First-principles data

At the DFT-LDA level, MgSi3 (P-6m2) (remark: doubtful) shows a Fermi velocity averaged over the Fermi surface of 11.11 10⁵ m/s.
At the PBEsol+SOC level, rhombohedral AgMg (R-3m, #166) (-4.5% biaxial strain parallel to (0001)) (remark: doubtful) shows a Fermi velocity averaged over the Fermi surface of 10.62 10⁵ m/s.